Simulation summary

At the PET-OMat-S (machine-learned potential) level, a neutral germanium-site vacancy (site 2 of 2) in G-phase Ni16Ti6Ge7 (29-site supercell, all Δμ = 0 relative to the elemental phases) shows a defect formation enthalpy ΔHf of 2.30 eV.